r2SCAN+rVV10 run on Na6Ca3U2O12 (C2) finished: volumetric mass density = 4.79 g/cm^3, energy relative to competing phases = 41 meV atom⁻¹, cohesive energy = 5.39 eV atom⁻¹